Crystal, Space group, System, Theory, Remark, Result
organosilicate glass (SiCOH) with one methyl group to three Si (modelled as Si30C10O55H30), -, "one Ne atom, at one cell's lowest site, centred 3.03 Å from the nearest atom of the undisturbed glass, closest contact Ne to O 3.04 Å, at rest", r2SCAN+rVV10, the glass is a bond-switching model, net Bader charge of the neon atom -0.01 e; maximum atomic displacement of the glass 0.02 Å; ΔE_strain of the amorphous host 0.00 eV
hydrogen-terminated Si(110) surface, -, "reaction GeCl2(g) + H* → GeHCl2* (insertion in a surface bond) at a surface Si atom, lateral cell area of 1.25 nm²", r2SCAN+rVV10, -, TS distance between the Ge and Si atoms that become bonded 2.43 Å; TS distance between the Ge and H atoms that become bonded 1.69 Å; transition-state interatomic distance of the Si–H bond broken in the reaction 2.12 Å; lower bound on the TS imaginary frequency 421 cm^-1
wurtzite-structure Al0.83Sc0.17N with 4.17% of its cation sites occupied by Lu, -, "fully relaxed, single Al38Sc8Lu2N48 SQS, single domain", DFT (r2SCAN), not checked against measurements, C11 335 GPa; C12 141 GPa; C13 124 GPa; C33 275 GPa; C44 104 GPa
electron-impact ion-pair formation from gas-phase RuOCl3 giving RuOCl2⁺ and Cl⁻, -, -, r2SCAN-D4//ωB97X-D3(BJ), not checked against measurements, thermochemical threshold E_th(0 K) 8.59 eV
"oxygen interstitial (O_i) in low-density amorphous InGaZnO4, density 5.24 g/cc", -, "at a site where it rests at charge 0 as a peroxide ion, with O bonded to Ga at 1.91 Å, Ga at 1.95 Å, and O bonded to In at 2.17 Å, Fermi level at the conduction band minimum, against ½O2", DFT (r2SCAN), "a learned potential made the glass; not checked against measurements, and a related check on crystals missed; a single hole may be bound too weakly; one site in one model; a lower form of another sort isn't counted", E^f (q = -1) 0.43 eV
"wurtzite AlN with 16.7% In on the cation sublattice, the In atoms filling neighboring basal planes in turn", -, "fully relaxed Al40In8N48 supercell, single-domain", DFT (r2SCAN), not checked against measurements, "33 component of the piezoelectric stress tensor e 1.25 C/m2; 31 component of the piezoelectric stress tensor e -0.54 C/m2; 15 component of the piezoelectric stress tensor e -0.37 C/m2; e31,eff of a substrate-clamped thin film -0.89 C/m2"
gaseous SiF2Cl2, -, name: dichlorodifluorosilane, ωB97X-D3(BJ), -, Hirshfeld charge on Si 0.50 e; partial charge per F atom (Hirshfeld) -0.18 e; partial charge per Cl atom (Hirshfeld) -0.07 e
atomic Si adsorbed on Si-terminated IrSi(011) (axes b < a < c), -, -, RPBE//rev-vdW-DF2, the same calculation in rev-vdW-DF2 missed its lab check, "E_f (vs. SiH4(g), H2(g)) -0.52 eV"
pyrite-type silicon diphosphide, "Pa-3, #205", r²SCAN geometry, PBEsol + Boltzmann transport with a constant mean free path, the same calculation in r2SCAN missed its lab check; the mean Hall coefficient's sign depends on the scattering that is assumed, "ordinary R_H at 295 K (low-field limit, negative if electron-like) 2.57 ×10⁻¹⁰ m³/C"
"breaking of the Si-Si dimer bond of SiH-Si by HF2⁻ in aqueous solution (silicon modeled as a nine-atom Si(100) cage, terminated with H)", -, "3 extra explicit H2O, [etchant] = 1 M, associative pathway", r2SCAN-D4/SMD//B3LYP-D4, this method missed its lab check; the change with temperature is unreliable, lg(k/s⁻¹) per bond from Eyring theory at 80 °C and c(etchant) = 1 mol/L 0.2
amorphous SiO2 with Si-bound CH3 groups at an areal density of 4.1 nm⁻², -, "reaction Mo(CO)6 → MoC6O6(CH3)* (in which the surface's Si-C bond parts, with what it took from the surface in brackets), slab cell with a surface area of 1.45 nm²", optB88-vdW//r2SCAN+rVV10, r2SCAN+rVV10 missed its lab check on barriers; may include the release of crowding strain; one patch of a glass that a learned potential made; the slab may have a lower form, E_a from the adsorbed state 3.52 eV; transition-state energy relative to the separated reactants 2.82 eV
electron-impact ion-pair formation from gas-phase NiClBr giving NiCl⁺ and Br⁻, -, -, B2GP-PLYP-D3(BJ)//ωB97X-D3(BJ), not checked against measurements, thermochemical threshold E_th(0 K) 9.20 eV
gas-phase dissociative electron attachment e⁻ + SnCl4(NHMe2) → SnCl3(NHMe2)⁻ + Cl, -, -, PBE0-D3(BJ)//ωB97X-D3(BJ), not checked against measurements, thermochemical threshold E_th(0 K) 0.01 eV
SiCl2 on Ir(111), -, -, detailed balance with unit sticking on optB88-vdW//rev-vdW-DF2, the same calculation in rev-vdW-DF2 missed its lab check on binding energies, log10 of the rate constant for desorption in s⁻¹ at 200 °C -18.4; log10 of the rate constant for desorption in s⁻¹ at 300 °C -12.3; log10 of the rate constant for desorption in s⁻¹ at 400 °C -7.9
α-alumina, -, "point defect H_i, charge +1, atom: O with 1 H at 1.00 Å and 4 Al at 1.93 to 2.19 Å, 1.0 Å from the defect", PBEsol ΔSCF on r2SCAN geometries, such values missed their lab check; r2SCAN's shift here is over 25% off that measured for like bonds, O 1s binding energy shift with respect to the pristine bulk 2.37 eV
gaseous TaCl(NMe2), -, name: chloro(dimethylamido)tantalum, binary-encounter-Bethe (BEB) theory on Hartree-Fock orbitals with an ωB97M-V threshold, not checked against measurements; Hartree-Fock's electronic state may differ from DFT's; a ground state's spin is unsure; spin-contaminated, total electron-impact ionization cross section at 50 eV 15.4 Å²; total electron-impact ionization cross section at 70 eV 16.0 Å²; total electron-impact ionization cross section at 100 eV 15.4 Å²; total electron-impact ionization cross section at 200 eV 12.1 Å²; total electron-impact ionization cross section at 500 eV 7.00 Å²; total electron-impact ionization cross section at 1000 eV 4.23 Å²